{"compound": "HfPtSe2Te2", "space_group": "P-3m1", "method": "r2SCAN+rVV10", "DOS near E_F (about ±0.4 eV) [states/eV per atom]": 0.168}
{"compound": "β-niobium subcarbide", "system": "point defect Cd_{Nb}, 1 of 18 replaced", "method": "SCAN+rVV10", "DOS near E_F (about ±0.4 eV) [states/eV per atom]": 0.452}
{"compound": "Hf3Cu", "space_group": "No. 123", "system": "point defect Mo_{Hf} (13-fold site), 1 of 24 replaced", "method": "WC", "DOS near E_F (about ±0.4 eV) [states/eV per atom]": 0.930}
{"compound": "CuO (copper(II) oxide)", "space_group": "No. 131", "system": "point defect Bi_{Cu}, 1 of 16 replaced", "method": "r2SCAN+SOC", "DOS near E_F (about ±0.4 eV) [states/eV per atom]": 0.552}
{"compound": "MoFeIr6", "space_group": "No. 123", "method": "r²SCAN", "remark": "not the ground state", "DOS near E_F (about ±0.4 eV) [states/eV per atom]": 0.688, "spin polarization ratio near the Fermi energy [%]": 14.75, "max. atomic spin moment m_s [μ_B]": 3.390}
{"compound": "Zr2Co2Al", "space_group": "No. 127", "method": "LDA", "DOS near E_F (about ±0.4 eV) [states/eV per atom]": 0.977}
{"compound": "Ti3IrO", "space_group": "No. 140", "system": "point defect V_{Ti}^{0} (14-fold site), simulation box of 30 atoms", "method": "optPBE-vdW", "DOS near E_F (about ±0.4 eV) [states/eV per atom]": 0.793}
{"compound": "Sr2Au6Ge3", "space_group": "No. 157", "system": "point defect In_{Au} (3-fold site), 1 of 18 replaced", "method": "OFR2", "DOS near E_F (about ±0.4 eV) [states/eV per atom]": 0.374}
{"compound": "Hf2TaSe6", "system": "2D slab", "method": "vdW-DF2", "DOS near E_F (about ±0.4 eV) [states/eV per atom]": 0.403}
{"compound": "Ta4Mo5", "space_group": "No. 139", "system": "point defect Hf_{Ta}, 1 of 12 replaced", "method": "LDA", "DOS near E_F (about ±0.4 eV) [states/eV per atom]": 0.706}
{"compound": "Pd2O3 (palladium sesquioxide)", "space_group": "No. 65", "system": "point defect V_{Pd}^{0} (site 2 of 3), simulation box of 30 atoms", "method": "SG4", "DOS near E_F (about ±0.4 eV) [states/eV per atom]": 0.485}
{"compound": "Pd4AgAu3Zn2", "space_group": "No. 38", "method": "SG4", "DOS near E_F (about ±0.4 eV) [states/eV per atom]": 0.285, "alloy formation enthalpy from the I4/mmm parent compounds Pd2Au2Zn and Pd2Ag2Zn [meV per atom]": -10.38}
{"compound": "Pt5Cu7", "space_group": "No. 12", "system": "point defect O_{i}^{0}, simulation box of 36 atoms", "method": "HISS", "DOS near E_F (about ±0.4 eV) [states/eV per atom]": 0.316}
{"compound": "Ti3GaCN", "space_group": "No. 164", "method": "r2SCAN+rVV10", "DOS near E_F (about ±0.4 eV) [states/eV per atom]": 0.391}
{"compound": "MgV2O4", "space_group": "No. 141", "system": "point defect Ca_{Mg}, 1 of 4 replaced", "method": "r²SCAN", "remark": "not the ground state", "DOS near E_F (about ±0.4 eV) [states/eV per atom]": 0.401, "spin polarization ratio near the Fermi energy [%]": 99.92, "net spin magnetic moment per cell [μ_B]": 16, "max. atomic spin moment m_s [μ_B]": 1.672}
{"compound": "Pd7SnGe2", "space_group": "No. 69", "method": "SOGGA", "DOS near E_F (about ±0.4 eV) [states/eV per atom]": 0.324}
{"compound": "Ta4W3", "space_group": "R-3m", "system": "Sc substituting for Ta (next to 5 Ta and 3 W), 1 in 16", "method": "r²SCAN", "DOS near E_F (about ±0.4 eV) [states/eV per atom]": 0.811}
{"compound": "Zn3Al", "space_group": "No. 123", "method": "vdW-DF3-opt1", "DOS near E_F (about ±0.4 eV) [states/eV per atom]": 0.312}
{"compound": "Ti2CF2", "space_group": "P-3m1", "system": "neutral C vacancy, 35-atom cell", "method": "HSE03", "DOS near E_F (about ±0.4 eV) [states/eV per atom]": 0.372}
{"compound": "Y2ScGa9", "space_group": "No. 123", "method": "r2SCAN+SOC", "DOS near E_F (about ±0.4 eV) [states/eV per atom]": 0.351}
{"compound": "Hf3Si2", "space_group": "No. 127", "method": "r2SCAN-L", "DOS near E_F (about ±0.4 eV) [states/eV per atom]": 0.646}
{"compound": "Mg2Ni3As", "space_group": "No. 194", "method": "HSE06", "DOS near E_F (about ±0.4 eV) [states/eV per atom]": 0.363}
{"compound": "Ba2Ti6O13", "space_group": "No. 12", "method": "r2SCAN+D3(BJ)-ATM", "DOS near E_F (about ±0.4 eV) [states/eV per atom]": 0.309}
{"compound": "CrIr2Rh", "space_group": "No. 119", "method": "vdW-DF-cx", "DOS near E_F (about ±0.4 eV) [states/eV per atom]": 0.995, "spin polarization ratio near the Fermi energy [%]": 19.35, "max. atomic spin moment m_s [μ_B]": 1.469}